{"compound": "MnCu5", "space_group": "Cmmm, #65", "method": "r2SCAN+rVV10", "N(E) within ~0.2 eV of E_F [states/eV per atom]": 0.351, "degree of spin polarisation around E_F [%]": -15.24, "max. atomic spin moment m_s [μ_B]": 3.980}
{"compound": "magnesium selenide", "space_group": "P42/mnm, #136", "system": "strained +3.38% in shear between [001] and [110]", "method": "DD-r2SCANH", "calculated minimum direct energy gap [eV]": 4.472, "measured": "unstrained MgSe (zincblende, F-43m): band gap 4.0 eV"}
{"compound": "NiAg3In2", "space_group": "P-3m1, #164", "method": "PET-OMat-S (machine-learned potential)", "lowest zone-centre optic mode frequency (negative when imaginary) [cm^-1]": 57.03}
{"compound": "Zr4PtAg", "space_group": "P4/mmm, #123", "method": "PBEsol", "C33 [GPa]": 151.3, "C44 [GPa]": 74.73, "Drude plasma energy ħω_p averaged over directions [eV]": 3.911, "in-plane Drude plasma frequency [eV]": 4.203, "free-carrier plasma energy in the c direction [eV]": 3.250, "orientation-averaged ρλ product [10⁻¹⁶ Ω m²]": 16.69}
{"compound": "Hf2GaC", "space_group": "R-3m, #166", "method": "PET-OMat-S (machine-learned potential)", "cell volume per atom [A^3/atom]": 16.4}
{"compound": "ordered Cd0.75Hg0.25Se", "space_group": "R3m, #160", "system": "lattice fixed to that of Cd3HgS4", "method": "GAM", "calculated minimum direct energy gap [eV]": 0.519}
{"compound": "ZnMoN2", "space_group": "P63/mmc", "method": "PBEsol", "remark": "without LO-TO splitting", "highest Γ-point phonon frequency [cm^-1]": 724}
{"compound": "V4SiC2P", "space_group": "P-6m2", "method": "r2SCAN+D3(BJ)-ATM", "formation enthalpy [eV/atom]": -0.72}
{"compound": "MgMn2NAs", "space_group": "Cmcm", "method": "SevenNet-l3i5 (machine-learned potential)", "cell volume per atom [A^3/atom]": 13.1}
{"compound": "Ca2ZrTiN4", "space_group": "P4mm, #99", "method": "r2SCAN+SOC", "calculated minimum direct energy gap [eV]": 1.398}
{"compound": "AlBiO4", "space_group": "Cmmm", "method": "SOGGA11", "cell volume per atom [A^3/atom]": 11.4}
{"compound": "CSi4", "space_group": "Imma, #74", "method": "r2SCAN", "density [g/cm³]": 2.507, "mean nearest-neighbour distance [Å]": 2.159, "lattice constant a [Å]": 3.447, "b-axis length [Å]": 3.726, "cell parameter along the c axis [Å]": 25.65, "mean C-site bond distance (CN = 4) [Å]": 2.027}
{"compound": "HgB2C8N8", "space_group": "P-3m1, #164", "system": "+1.5% equibiaxial strain in (0001)", "method": "HSE06+D3", "lowest zone-centre optic mode frequency (negative when imaginary) [cm^-1]": 50.80}
{"compound": "SrAu5", "space_group": "F-43m, #216", "method": "PET-OMAD-S (machine-learned potential)", "Hill-averaged shear modulus G_H [GPa]": 31.79, "Hill Young's modulus E_H [GPa]": 87.04, "C11 [GPa]": 141.8, "C12 [GPa]": 95.05, "C44 [GPa]": 39.05, "Hill-averaged Poisson ratio": 0.369}
{"compound": "chalcopyrite AIS", "space_group": "I-42d, #122", "system": "-4.5% biaxial (001) strain at constant perpendicular cell length", "method": "HSE06", "calculated E_gap [eV]": 1.63, "measured": "unstrained AgInS2 (chalcopyrite, I-42d): band gap 1.91 eV (300 K, direct, photoconductivity)"}
{"compound": "CsRbNa2Ti2O6", "space_group": "Amm2", "system": "+3.6% uniaxial strain along [100], other dimensions held", "method": "WC", "calculated minimum direct energy gap [eV]": 3.559}